Computed values

DFT (PBE) gives cubic RhCuAl2 (Fm-3m) a lattice constant a of 5.999 Å, a density of 6.781 g/cm³, a mean distance to the nearest neighbour of 2.598 Å, a shortest distance from Al to its first shell of neighbours of 2.598 Å and a longest distance from Al to its first shell of neighbours of 2.598 Å.
rev-vdW-DF2 predicts that trigonal MgGe2SnO5 (P3m1) has a lattice constant a of 3.220 Å, a lattice constant c of 14.99 Å, a density of 4.545 g/cm³ and a mean distance to the nearest neighbour of 2.038 Å.
DFT (r2SCAN) predicts that monoclinic Ag2CuAl (Cm) (ordering with Cm symmetry, 100% of pairs unlike) has a lattice constant a of 9.574 Å, a lattice constant b of 2.978 Å, a lattice constant c of 4.552 Å, a density of 8.403 g/cm³ and a mean distance to the nearest neighbour of 2.607 Å.
DFT (r2SCAN) predicts that trigonal Cd4Zn2SSe5 (P3m1) (-1.5% equibiaxial strain in (0001)) has a lattice constant a of 4.122 Å, a lattice constant c of 20.99 Å, a density of 5.416 g/cm³, a mean distance to the nearest neighbour of 2.518 Å, a shortest distance from Zn to its first shell of neighbours of 2.444 Å and a longest distance from Zn to its first shell of neighbours of 2.500 Å.
rev-vdW-DF2 predicts that monoclinic SnZnO2 (Pm) (2 GPa) has a lattice constant a of 4.323 Å, a lattice constant b of 3.298 Å, a lattice constant c of 5.130 Å, a density of 5.380 g/cm³, a mean distance to the nearest neighbour of 1.961 Å and a shortest distance from O to its first shell of neighbours of 1.912 Å.
DFT (PBEsol) gives orthorhombic ordered VSe0.5S0.5 (Pmmn) (+1.6% equibiaxial strain in (010)) a lattice constant a of 3.260 Å, a lattice constant b of 6.064 Å, a lattice constant c of 5.815 Å, a density of 6.152 g/cm³, a mean distance to the nearest neighbour of 2.351 Å and a shortest distance from S to its first shell of neighbours of 2.283 Å.
DFT (PBEsol) predicts that orthorhombic TlGaPAs (Pmm2) (-0.75% equibiaxial strain in (001)) has a lattice constant a of 4.050 Å, a lattice constant b of 4.092 Å, a lattice constant c of 5.929 Å, a density of 6.422 g/cm³, a mean distance to the nearest neighbour of 2.459 Å and a shortest distance from Tl to its first shell of neighbours of 2.582 Å.
DFT (LDA) predicts that trigonal InGa5N6 (P3m1) has a lattice constant a of 3.203 Å, a lattice constant c of 15.76 Å, a density of 6.494 g/cm³ and a mean distance to the nearest neighbour of 1.937 Å.
DFT (r2SCAN) gives hexagonal CaZn2 (P6/mmm) (+1% equibiaxial strain in (0001)) a lattice constant a of 4.482 Å, a lattice constant c of 3.705 Å, a density of 4.400 g/cm³, a mean distance to the nearest neighbour of 2.786 Å, a shortest distance from Zn to its first shell of neighbours of 2.588 Å and a longest distance from Zn to its first shell of neighbours of 2.588 Å.
PBE+D3(BJ) predicts that Janus SnSSe (P3m1) has a lattice constant a of 3.754 Å, a lattice constant c of 5.910 Å, a density of 5.289 g/cm³, a mean distance to the nearest neighbour of 2.643 Å, a shortest distance from Se to its first shell of neighbours of 2.700 Å and a longest distance from Se to its first shell of neighbours of 2.700 Å.
DFT (PBE) gives monoclinic ordered Ge0.5Si2.5N4 (Pm) (-0.75% equibiaxial strain in (001)) a lattice constant a of 7.665 Å, a lattice constant b of 2.935 Å, a lattice constant c of 7.764 Å, a density of 3.551 g/cm³, a mean distance to the nearest neighbour of 1.746 Å and a shortest distance from N to its first shell of neighbours of 1.725 Å.
PBE+D3(BJ) predicts that BiVSe4 (P-6m2) has a lattice constant a of 3.502 Å, a lattice constant c of 12.99 Å, a density of 6.934 g/cm³ and a mean distance to the nearest neighbour of 2.714 Å.